Calculated properties

Crystal; Symmetry; Method; Remark; Heat of formation [eV/atom]
orthorhombic NaLaAl2Ge2; Pmm2; r2SCAN; doubtful: it includes the strain energy of another functional's geometry; -0.4